* amorphous SiO2 with 4.1 OH per nm², C atom (in C8H18MoN2; bonded to N and 3 C; C-N 1.45 Å, C-C 1.53 Å) of the adsorbed product of the step O-H* + O-Mo(NtBu)2(NMe2)* → (O)2Mo(NtBu)2* + HNMe2 (earlier: Mo(NtBu)2(NMe2)2 binds at O-H and loses NMe2 as HNMe2), coverage 0.69 per nm²: PBEsol ΔSCF on r2SCAN+rVV10 geometries (remark: its lab check passed, but had no case like this; one small patch, and a learned potential made the glass; the surface is metastable, as it has a lower form; the product may have lower forms) core-level C 1s binding energy (from the vacuum level of the adsorbate-free surface, calibrated to one measured line) 291.25 eV